{"formula": "gas-phase abstraction Mo((CH3)3CN)2Cl2 + CH3 → Mo(CH3C(CH2)(CH3)N)((CH3)3CN)Cl2 + CH4", "xc": "PBE0-D3(BJ)//ωB97X-D3(BJ)", "remark": "the same calculation in ωB97M-V missed its lab check on transition metals' reaction enthalpies; a species has a lower, rearranged form", "ΔH of reaction at 298 K [kJ/mol]": -12.2}
{"formula": "amorphous In-Zn-O with In:Zn = 1:1", "case": "O atom (bonded to 2 In and 2 Zn at 1.99 to 2.20 Å), defect-free, melt-quenched sample 6", "xc": "r2SCAN with semicore states", "remark": "such values missed their lab check; a learned potential made the glass", "C_Q (e²qQ/h) of ¹⁷O [MHz]": 1.79}
{"formula": "clean anatase TiO2(101)", "case": "surface O atom (bonded to 2 Ti, and to Ta of the adsorbate; level with the adsorbate-free surface's top heavy atom; one of 2 alike) beside the adsorbed product of the step Ta(NMe2)5 → Ta(NMe2)4* + NMe2*, surface coverage 0.86 nm⁻²", "xc": "r2SCAN on r2SCAN+rVV10 geometries", "remark": "the product may have lower forms", "net Bader charge of the oxygen atom in the ground state [e]": -1.18, "QTAIM charge of O in the presence of the core hole, including the hole's charge [e]": -0.76}
{"formula": "a single Fe adatom on bare WC(0001), ending in W", "xc": "transition-state theory on r2SCAN+rVV10", "remark": "this method missed its lab check on barriers", "rate constant k_hop(25 °C) per path, easiest direction [s⁻¹]": 5.5e+07, "rate constant k_hop(100 °C) per path, easiest direction [s⁻¹]": 4.8e+08, "rate constant k_hop(250 °C) per path, easiest direction [s⁻¹]": 5.8e+09, "rate constant k_hop(400 °C) per path, easiest direction [s⁻¹]": 2.3e+10}
{"formula": "perovskite BaZrO3 with 2 substitutional Y_Ba and 1 V_Ba in 8 formula units", "case": "lowest-energy arrangement found, fully relaxed cell, space group Pmm2, pseudocubic a ≤ b ≤ c", "xc": "PBEsol on r2SCAN+rVV10 geometries", "remark": "not checked against measurements", "site-averaged aa component of the Zr Born effective charge tensor [e]": 5.74, "avg. Zr Born effective charge (BEC, bb component) [e]": 5.98, "mean cc component of the Born effective charge tensor of Zr [e]": 5.86, "site-averaged aa component of the O Born effective charge tensor [e]": -2.77, "avg. O Born effective charge (BEC, bb component) [e]": -2.88, "mean cc component of the Born effective charge tensor of O [e]": -2.85}
{"formula": "isolated W atom adsorbed on 1L-WS2 at +1.5% biaxial strain", "xc": "transition-state theory on PBEsol with r2SCAN+rVV10's prefactor", "remark": "the same calculation in r2SCAN+rVV10 missed its lab check on barriers; a closer site of lower spin may have been missed; the adatom is metastable, as it's lower once it enters or rearranges the surface", "rate constant k_hop(25 °C) per path, easiest direction [s⁻¹]": 140, "rate constant k_hop(100 °C) per path, easiest direction [s⁻¹]": 18000, "rate constant k_hop(250 °C) per path, easiest direction [s⁻¹]": 4.9e+06, "rate constant k_hop(400 °C) per path, easiest direction [s⁻¹]": 1.1e+08}
{"formula": "amorphous In-Zn-O with In:Zn = 1:2", "case": "O atom (bonded to 1 In and 3 Zn; 3.08 Å from the defect) at interstitial H (charge -1; as H on metal; nearest metals Zn at 1.8 Å, In at 1.9 Å, In at 2.3 Å, Zn at 2.8 Å and Zn at 3.2 Å)", "xc": "DFT (r2SCAN)", "remark": "not checked against measurements; a learned potential made the glass; usually not the lowest form at this charge; includes a lasting rearrangement of the glass; without the cell's charged background, about 0.2 eV higher per unit of positive charge; with the core hole its sign may differ", "O 1s binding energy shift without final-state effects, relative to the O average in the defect-free film [eV]": 0.06, "O 1s BE shift (initial state only, same atom, defective minus pristine) [eV]": -0.04}
{"formula": "F diffusion along the Σ5 (001) twist grain boundary in bcc W", "xc": "DFT (PBEsol)", "remark": "the same calculation in r2SCAN missed its lab check", "energy penalty for substitutional occupancy by F relative to its most stable state there [eV]": 0.54, "relative energy of interstitial F, referenced to the most stable F state there [eV]": 0.00}
{"formula": "Co(CO)4* dissociation to Co(CO)3* and CO* on the Si-terminated CoSi2(111) surface at a precoverage of 8.1 Cl nm⁻²", "case": "cell cross-section 1.12 nm^2", "xc": "r2SCAN+rVV10//rev-vdW-DF2", "remark": "the same calculation in rev-vdW-DF2 missed its lab check on clean surfaces' barriers; the surface itself rearranges", "activation energy (Ea) relative to the adsorbed reactant state [eV]": 1.00, "ETS relative to the gas-phase reactant [eV]": 0.60}
{"formula": "gas-phase oxidative addition Ir(EtCp)(CO) + H2O → IrH(EtCp)(OH)(CO)", "xc": "transition-state theory with Eckart tunneling on PBE0-D3(BJ)//ωB97X-D3(BJ)", "remark": "the same calculation in ωB97M-V missed its lab check on rates; needs a change of spin, so may be far slower; another path, which needs no crossing of spins, may set the rate; overstated, as the saddle lies below the reactants; may be far slower at low pressure; strong spin-orbit coupling is left out", "base-10 logarithm of the bimolecular rate constant in cm³ molecule⁻¹ s⁻¹ for the singlet path at 100 °C in the high-pressure limit": -10.8, "base-10 logarithm of the bimolecular rate constant in cm³ molecule⁻¹ s⁻¹ for the singlet path at 200 °C in the high-pressure limit": -11.5, "base-10 logarithm of the bimolecular rate constant in cm³ molecule⁻¹ s⁻¹ for the singlet path at 300 °C in the high-pressure limit": -12.0, "base-10 logarithm of the bimolecular rate constant in cm³ molecule⁻¹ s⁻¹ for the singlet path at 400 °C in the high-pressure limit": -12.3}
{"formula": "α-Al2O3", "sg": "R-3c", "case": "interstitial Co, charge +2, spin 3/2, about Ci symmetry, nucleus: Al with 6 O at 1.83 to 2.01 Å, 3.69 Å from the atom with the most spin, mean of 2 alike", "xc": "PBEsol on HSE06 geometries", "remark": "the isotropic part lacks core polarization", "isotropic ²⁷Al HFCC [MHz]": 1.83, "²⁷Al anisotropic hyperfine constant b (A∥ = a + 2b) [MHz]": 0.50}
{"formula": "gas-phase oxidative addition MoHCp(CO)2 + H2 → MoH3Cp(CO)2", "xc": "ωB97X-D3(BJ)", "entropy of reaction at 298 K and 1 bar [J/(mol K)]": -124.6, "zero-point energy difference (products minus reactants) [kJ/mol]": 14.8}
{"formula": "silanol-terminated SiO2 (α-cristobalite, (101) face) with 4.9 single ≡Si–OH sites per nm²", "case": "C atom (in C10H10LaO3; bonded to H, 2 C and La; C-C 1.41 to 1.42 Å, C-La 2.83 Å; one of 5 alike) of the adsorbed product of the step O-La(C5H5)2* + O3 → O-La(C5H5)(C5H5O3)* (earlier: LaCp3 binds at O-H and loses Cp as CpH), surface coverage 0.61 nm⁻²", "xc": "PBEsol ΔSCF on r2SCAN+rVV10 geometries", "remark": "its lab check passed, but had no case like this; the product may have lower forms", "C 1s core ionization energy (relative to the vacuum level of the surface with no adsorbate, calibrated using one experimental peak) [eV]": 289.33}
{"formula": "wurtzite ZnO", "sg": "P63mc", "case": "Ir on Zn's site, net spin 1 μB at charge +2 and 2 μB at charge +1", "xc": "HISS", "remark": "the carrier changes its orbital on the way; such barriers missed their lab check, and real ones can be far lower", "classical barrier for electron capture at charge state +2 (configuration-coordinate diagram) [eV]": 0.04, "Marcus electron-capture barrier, q = +2 [eV]": 0.05, "Marcus hole-capture barrier, q = +1 [eV]": 0.09}
{"formula": "interstitial O near the a-Al2O3/a-SiO2 interface", "case": "a-Al2O3 side, 4.7 Å from interface 1, nearest neighbors 2 Al and 1 O (q = +1), 3 Al (q = -2)", "xc": "HISS", "remark": "one site in one model; shallow levels aren't counted; includes a wider rearrangement of the stack; the defect moves or rebonds away from this site; its depth differs with its charge", "equilibrium charge state for EF = E_VBM of a-Al2O3 [e]": 1, "stable charge state at the CBM of amorphous Al2O3 [e]": -2}
{"formula": "fluorinated monoclinic HfO2(001) surface with 7.6 bridging F atoms per nm²", "case": "F atom (bonded to 3 Hf of the surface) of reacted F2 (split into 2 × F (on Hf)), surface coverage 0.95 nm⁻²", "xc": "PBEsol ΔSCF on r2SCAN+rVV10 geometries", "remark": "not checked against measurements; one of several forms of this termination; the surface is metastable, as it has a lower form; other products may be lower", "F 1s binding energy shift relative to F bonded to F in gas-phase F2 [eV]": -5.42}